[r2SCAN+rVV10] SrPbNdCoTi2O9 (space group P3c1) (remark: 4f moments left out): magnetization M = 0.00 μB per atom